Computed values

reaction ReOCl2(g) + e⁻ → ReOCl⁺(g) + Cl⁻(g) + e⁻ | PBE0-D3(BJ)//ωB97X-D3(BJ) (remark: not checked against measurements) | thermodynamic threshold energy at 0 K 9.71 eV